First-principles data

compound & space group & system & method & result \\
\hline
2H-tungsten disulfide & #194 & substitutional Y on the W site (Y(W)), sublattice concentration 1/8 & r²SCAN+D3(BJ) & unit cell dimension a 3.250 angstrom; c lattice constant 12.29 angstrom; average distance from the impurity site to the 6 nearest atoms 2.577 angstrom; volume change per atom 4.200 % \\
titanium dioxide-II & - & substitutional La on the Ti site (La(Ti)), sublattice concentration 1/8 & GGA-PBEsol & total spin moment m_s of the cell 1 μB; max. atomic spin moment m_s 0.188 μB \\